{"formula": "BaBiCuF7", "sg": "Pna21", "xc": "DFT-r2SCAN", "calculated bandgap [eV]": 1.5}
{"formula": "Li2CoP4O12", "sg": "P2/c", "xc": "DFT-HSE06", "largest site-resolved magnetic moment [μB]": 2.60, "magnetization [T]": 0.00, "FM stabilisation energy against the most favourable competing order [meV per magnetic atom]": -2}
{"formula": "C6H2O2N4Se9S2", "sg": "C2", "case": "(110) surface", "xc": "r2SCAN+rVV10", "remark": "perhaps lowered by a distortion", "surface energy γ [J/m^2]": 0.2}
{"formula": "Fe3Sb2", "sg": "P63/mmc", "xc": "r2SCAN+rVV10", "net spin moment [Bohr magnetons per atom]": 1.6}
{"formula": "BaTi2Te4 (010)", "sg": "P2/m", "xc": "r2SCAN+rVV10", "surface energy γ [J/m^2]": 0.5}
{"formula": "Mo3As5", "sg": "P-6m2", "xc": "r2SCAN+rVV10", "net spin moment [Bohr magnetons per atom]": 0.0}
{"formula": "manganese(IV) fluoride", "sg": "Cmce", "xc": "r2SCAN+U", "V_avg (vs. Li, lower cutoff 1.5 V) [V]": 3.32, "gravimetric Li capacity (1.5 V lower cut-off) [mAh/g]": 819, "volumetric change when discharged against lithium to a 1.5 V cut-off [%]": 34}
{"formula": "Ba4Mn2ScSbO10F", "sg": "I41md", "case": "(112) surface", "xc": "DFT-r2SCAN", "remark": "may be polar", "surface energy γ [J/m^2]": 1.0}
{"formula": "V2CuSn", "sg": "P42/mmc", "xc": "DFT-r2SCAN", "V/N [A^3/atom]": 16}
{"formula": "Ir2OS3", "sg": "Pnma", "xc": "r2SCAN+rVV10", "V/N [A^3/atom]": 15}
{"formula": "BaMg3Cd2Bi4", "sg": "P-3m1", "xc": "r2SCAN+rVV10", "net spin moment [Bohr magnetons per atom]": 0.0}
{"formula": "BaGa5Si3", "sg": "Pbcm", "xc": "DFT-r2SCAN", "mass per unit volume [g/cm^3]": 4.93, "formation energy with respect to competing phases [meV atom⁻¹]": 78, "E_coh per atom [eV atom⁻¹]": 3.56, "electronic density of states at the Fermi level N(EF) [per eV per atom]": 0.19}
{"formula": "SrCa2LaMnFeNb2O12", "sg": "Cc", "xc": "r2SCANh", "largest site-resolved magnetic moment [μB]": 4.08, "magnetization [T]": 0.00, "FM stabilisation energy against the most favourable competing order [meV per magnetic atom]": -119}
{"formula": "NaLi4Sc6Cr3O6(CO3)10", "sg": "P1", "xc": "DFT-r2SCAN", "V/N [A^3/atom]": 10}
{"formula": "Co7H", "sg": "R-3m", "xc": "DFT-r2SCAN", "V/N [A^3/atom]": 10}
{"formula": "B2 VMn", "case": "double counting: fixed, bands: pbesol, kelvin: 600", "xc": "PBEsol+DMFT at 600 K with a fixed double counting", "spectral weight on magnetic ions normalised to the total at the poorer edge of the DMFT energy gap, assigned 0 if there is no gap or a broad band sets it [%]": 0.00, "DMFT average long-lived local moment per Mn atom [μB]": 0.17}
{"formula": "Sr2HfGeO6", "sg": "I4122", "xc": "DFT-r2SCAN", "net spin moment [Bohr magnetons per atom]": 0.0}
{"formula": "Fe3Ni4 (001)", "sg": "I4/mmm", "xc": "DFT-r2SCAN", "surface energy γ [J/m^2]": 2.3}
{"formula": "Sr2ZrSe4", "sg": "Pbca", "xc": "DFT-r2SCAN", "V/N [A^3/atom]": 30}
{"formula": "CuBe4Zn3P5", "sg": "Imm2", "case": "(105) surface", "xc": "DFT-r2SCAN", "surface energy γ [J/m^2]": 0.5}
{"formula": "La3O4", "sg": "P-3m1", "xc": "DFT-r2SCAN", "remark": "the magnetic order is undecided", "net spin moment [Bohr magnetons per atom]": 0.1}
{"formula": "Sr2WO5", "sg": "P21/c", "xc": "DFT-r2SCAN", "mass per unit volume [g/cm^3]": 6.61, "E_coh per atom [eV atom⁻¹]": 6.18}
{"formula": "RbZnSb", "sg": "P63/mmc", "xc": "r2SCAN+rVV10", "enthalpy of formation [eV atom⁻¹]": -0.5}
{"formula": "Zn2GaMoO5", "sg": "P3m1", "xc": "r2SCAN+U", "largest site-resolved magnetic moment [μB]": 1.80, "magnetization [T]": 0.00, "FM stabilisation energy against the most favourable competing order [meV per magnetic atom]": -33}